Simulation summary

polar o-ZrO2 co-doped on the cation sublattice with Sr (3.12%) and Nb (6.25%), zero stress, single Zr29Nb2SrO64 SQS cell, homogeneous polarization switching with polar and spacer layers interchanged; GGA-PBEsol (remark: not checked against measurements); switching barrier 33.9 meV per formula unit; energy of the reversed state relative to the start, with the dopants left in place -0.5 meV per formula unit; spontaneous polarization (half the charge switched along c) 54.3 μC/cm²